Computed values

[LDA] monoclinic GaAlNP [#9] (remark: doubtful): harmonic average of the effective mass of holes over crystal directions = 0.421 m0
[LDA] Cd2Zn4S2TeSe3 [C2]: harmonic average of the effective mass of holes over crystal directions = 0.188 m0
[r²SCAN+rVV10] monoclinic CaMnCl₆ [#5] (remark: doubtful): harmonic average of the effective mass of holes over crystal directions = 2.705 m0
[MVS] FrRbAg2Te2 [P-3m1]: harmonic average of the effective mass of holes over crystal directions = 0.287 m0
[r2SCAN] trigonal CsLiZn₂P₂ [#164]: harmonic average of the effective mass of holes over crystal directions = 0.278 m0
[rVV10] tetragonal ScBiO₂I₂ [#99] (remark: doubtful): harmonic average of the effective mass of holes over crystal directions = 0.651 m0
[r2SCAN] monoclinic Li₃ClIBr [#9] (remark: doubtful): harmonic average of the effective mass of holes over crystal directions = 1.682 m0
[optPBE-vdW] rhombohedral Li₂NbPO₆ [#148] (remark: doubtful): harmonic average of the effective mass of holes over crystal directions = 2.046 m0
[r2SCAN] MgCdHgS3 [Cm]: harmonic average of the effective mass of holes over crystal directions = 0.427 m0, modulus of rigidity (Hill average) = 17.49 GPa, polycrystalline Young's modulus (Hill) = 47.81 GPa, Hill-averaged Poisson ratio = 0.367, longitudinal sound speed in the polycrystalline material = 4.133 km s⁻¹
[PBEsol] tetragonal Na₄OBrI [#107] (remark: doubtful): harmonic average of the effective mass of holes over crystal directions = 2.006 m0
[r²SCAN+D3(BJ)] InSnO3 [P-31m]: harmonic average of the effective mass of holes over crystal directions = 0.820 m0
[PBEsol] RbScGeBr6 [P312] (remark: doubtful: two programs disagree under PBEsol): harmonic average of the effective mass of holes over crystal directions = 5.574 m0
[r²SCAN-L] GaAl5N6 [P31m]: harmonic average of the effective mass of holes over crystal directions = 0.755 m0
[HSE06] CdHg2Be2O5 [R3m] (remark: doubtful): harmonic average of the effective mass of holes over crystal directions = 0.623 m0
[EV93] Ca2AlGaNb2O10 [C2]: harmonic average of the effective mass of holes over crystal directions = 2.658 m0
[PBEsol] monoclinic La₂SnSe₄ [#12]: harmonic average of the effective mass of holes over crystal directions = 0.830 m0, modulus of rigidity (Hill average) = 16.05 GPa, polycrystalline Young's modulus (Hill) = 42.20 GPa, Hill-averaged Poisson ratio = 0.314, longitudinal sound speed in the polycrystalline material = 3.325 km s⁻¹